InZnCoZr (F-43m) by r²SCAN => volume per atom 16.1 Å³/atom
chalcopyrite InLiTe2 by PBEsol+D3(BJ) => volume per atom 30.7 Å³/atom
Sc3YS4 (Pm-3m) by PBEsol => volume per atom 18.0 Å³/atom
TlKS (P3m1) by PBEsol => volume per atom 31.0 Å³/atom